First-principles data

| Crystal | Symmetry | Case | Method | Result |
|---|---|---|---|---|
| CdZn₂Se₃ | Cc | substitutional bismuth on the selenium site (Bi_Se) | the study of a defect (r2SCAN+rVV10, against HSE06's band edges) | defect formation enthalpy at mid-gap E_F under the growth conditions most favourable to the defect 1.65 eV; mid-gap defect formation energy minimised over sites and allowed chemical potentials 1.65 eV |
| 10H-SiC | P3m1 | lithium in an interstitial position (Liᵢ) | the study of a defect (r2SCAN, against HSE06's band edges) | defect formation enthalpy at mid-gap E_F under the growth conditions most favourable to the defect 1.27 eV; interstitial formation energy at mid-gap (elemental reference) 1.10 eV |